DFT results

vdW-DF-cx run on ordered Ba₀.₅Ca₀.₅NbO₃ in Fm3̄m finished: density of states within about 0.2 eV of the Fermi energy = 0.252 states/eV per atom, shear modulus (VRH average) = 91.01 GPa, aggregate Young's modulus Y (VRH) = 235.1 GPa, elastic stiffness c11 = 373.7 GPa, elastic stiffness c12 = 94.80 GPa, elastic stiffness c44 = 67.95 GPa
AM05 run on ZrVAs2Cl2, sheet (remark: doubtful) finished: workfunction = 4.95 eV